When RuTaBa₂O₆ (space group P4/mmm, #123) is calculated with LDA (remark: doubtful: it includes the strain energy of another functional's geometry), the E_f is -2.81 eV per atom.
When ordered Sn₀.₂₅Si₀.₂₅Ge₀.₅ (space group P3m1, #156) is calculated with GGA-PBEsol (remark: doubtful: it includes the strain energy of another functional's geometry), the E_f is 0.09 eV per atom.